{"compound": "Mg₈LaZn₄", "space_group": "C2/m", "method": "r2SCAN", "lattice constant a [angstrom]": 11.22, "unit-cell parameter b [angstrom]": 9.838, "c [angstrom]": 5.455}
{"compound": "Pd₅Cu₂Sb", "space_group": "Fmmm", "system": "neutral antisite Sb on the Cu sublattice (Sb_Cu) (site 1 of 2), 32-atom cell", "method": "HSE06", "density of states within about 0.4 eV of the Fermi energy [states/eV per atom]": 0.307}
{"compound": "X2-Sc2SiO5", "space_group": "C2/c", "method": "LDA", "computed widest DOS gap near the Fermi level EF [eV]": 4.544, "computed gap between the highest occupied and lowest unoccupied levels [eV]": 4.544}
{"compound": "InAl2BP4", "space_group": "R3m", "system": "Sn substituting for Al (site 1 of 2), 1 in 8", "method": "OFR2", "substitutional energy [eV]": 2.04}